Computed values

Crystal, Symmetry, Theory, Result
Ba7Ca2Mn3Cr2O20, C2/m, r2SCAN+U, bulk over shear modulus 2.01; longitudinal sound speed 5.44 km/s; transverse sound speed 2.98 km/s; mean sound speed 3.32 km/s; Debye temperature 402 K; minimum lattice thermal conductivity 1.0 W/(m K)
C12H19N3O4, Pc, r2SCAN+rVV10 shifted to the HSE06 gap, refractive index at 589 nm (at 47° from a) 1.56; refractive index at 589 nm (along b) 2.11; refractive index at 589 nm (at 38° from c) 2.12
intermetallic Pt2Cu2Zn7, Imm2, r2SCAN, mean Bader basin volume (Pt) 20.6 Å³; mean Bader basin volume (Cu) 12.8 Å³; mean Bader basin volume (Zn) 12.5 Å³
Cu2Au8Ge (copper gold germanide), Immm, r2SCAN, calculated band gap with spin-orbit coupling 0.00 eV